With r2SCAN+rVV10, we obtain for initially bare Nb(110), after adsorbing 9.8 S per nm² (0.92 nm² cell) (remark: a rebuilt layer, which a real surface needn't reach; this method missed its lab check on level shifts) an electron work function of 5.12 eV and a ΔΦ relative to the unmodified surface of 0.43 eV.

With RPBE//r2SCAN+rVV10, we obtain for F-covered W(100) at a coverage of 30.0 F atoms/nm², starting from the clean surface (surface area of 0.80 nm² per cell) (remark: a rebuilt layer, which a real surface needn't reach; r2SCAN+rVV10 missed its lab check on level shifts; r2SCAN+rVV10's magnetism here may be an artefact) an electron work function of 5.26 eV and a ΔΦ relative to the unmodified surface of 1.09 eV.

Calculations on initially bare ZrN(100), after adsorbing 2.4 F per nm² (0.84 nm² cell) with r2SCAN+rVV10 yield an electron work function of 3.78 eV and a ΔΦ relative to the unmodified surface of 1.49 eV.